First-principles data

Calculations on PbCd₃S₄ in Pm with DFT-LDA (remark: doubtful) yield a harmonic average of the effective mass of holes over crystal directions of 0.893 m_0.
Calculations on C₆H₂B₂Cl₂O₄ in P-1 (at 1 GPa) with r2SCAN+D4 (remark: doubtful) yield a harmonic average of the effective mass of holes over crystal directions of 1.674 m_0.
Calculations on MgHgTe₂ in Pmn2₁ (-0.75% uniaxial strain along [010]) with r2SCAN meta-GGA yield a harmonic average of the effective mass of holes over crystal directions of 0.421 m_0, an elastic strain energy of 0.238 meV per atom and an applied uniaxial stress (σ > 0 for tension) of -0.291 GPa.
Calculations on BaSrTl₂I₆ in R3 (+4.5% uniaxial strain along [0001]) with SCAN yield a harmonic average of the effective mass of holes over crystal directions of 0.861 m_0, an optical transition energy (median) of 6.122 eV, an elastic strain energy of 1.919 meV per atom and an applied uniaxial stress (σ > 0 for tension) of 0.295 GPa.
Calculations on Pb₄CdSnS₆ in P2/m with HSE06 hybrid DFT (remark: doubtful) yield a harmonic average of the effective mass of holes over crystal directions of 0.097 m_0.
Calculations on YAgSe2 in C2/m with DFT-LDA yield a harmonic average of the effective mass of holes over crystal directions of 0.326 m_0.
Calculations on MgCdS2 in P3m1 with DFT-LDA yield a harmonic average of the effective mass of holes over crystal directions of 0.489 m_0.
Calculations on ZrTiNi₂Si₂ in R3m with DFT (PBEsol) yield a harmonic average of the effective mass of holes over crystal directions of 1.019 m_0.
With r2SCAN meta-GGA, we obtain for InAl₂As₃ in Imm2 a harmonic average of the effective mass of holes over crystal directions of 0.232 m_0.
Calculations on Pb₃HgTe₄ in P1 with SCAN (remark: doubtful) yield a harmonic average of the effective mass of holes over crystal directions of 0.178 m_0.
Calculations on Y₆ScGaN₈ in P2/m with DFT-LDA (remark: doubtful: the gap is so narrow that the bands may be inverted) yield a harmonic average of the effective mass of holes over crystal directions of 0.368 m_0.
With r2SCAN meta-GGA, we obtain for Rb₂Ag₂HfSe₄ in C222 a harmonic average of the effective mass of holes over crystal directions of 0.766 m_0, a G_VRH of 11.22 GPa, a Young's modulus E in the Hill approximation of 28.96 GPa, a Hill-averaged Poisson ratio of 0.290 and an isotropic aggregate V_P of 2.661 km s⁻¹.
With r2SCAN+D3(BJ)-ATM, we obtain for BaSr₂Lu₂O₆ in I4/mmm a harmonic average of the effective mass of holes over crystal directions of 1.747 m_0.
Calculations on Tl2TaSCl5 in I4mm with LAK yield a harmonic average of the effective mass of holes over crystal directions of 1.372 m_0.
With r2SCAN meta-GGA, we obtain for BaTa₂S₆ in C2/m (+1% biaxial strain in the (100) plane) a harmonic average of the effective mass of holes over crystal directions of 0.610 m_0, an elastic strain energy of 1.250 meV per atom and a half-trace of the in-plane stress tensor (compression negative) of 0.789 GPa.
With r2SCAN meta-GGA, we obtain for AgRa₂ReO₆ in Fm-3m (remark: doubtful) a harmonic average of the effective mass of holes over crystal directions of 0.681 m_0.
Calculations on Cs₂LiNF₆ in Fm-3m with HSE06 hybrid DFT (remark: doubtful) yield a harmonic average of the effective mass of holes over crystal directions of 3.685 m_0.
With rSCAN, we obtain for MgZrN₂ in P3m1 a harmonic average of the effective mass of holes over crystal directions of 0.567 m_0.
With r2SCAN+D3(BJ), we obtain for ZrMo₂Se₈ in P-3m1 a harmonic average of the effective mass of holes over crystal directions of 0.504 m_0.
Calculations on RbLiPtF₆ in P-31c with AM05 (remark: doubtful) yield a harmonic average of the effective mass of holes over crystal directions of 7.382 m_0.
With DFT-LDA, we obtain for SrMgPF in P4/nmm (remark: doubtful) a harmonic average of the effective mass of holes over crystal directions of 0.585 m_0.
With TM, we obtain for BaCaNH in P6₃mc (+2.4% uniaxial strain along [0001], other dimensions held) (remark: doubtful) a harmonic average of the effective mass of holes over crystal directions of 1.770 m_0.
With SCAN+rVV10, we obtain for CdSrSc4O8 in P-31m (remark: doubtful) a harmonic average of the effective mass of holes over crystal directions of 3.434 m_0.
With SCAN+rVV10, we obtain for rhombohedral KNbO₃ in R3m (remark: doubtful) a harmonic average of the effective mass of holes over crystal directions of 1.659 m_0.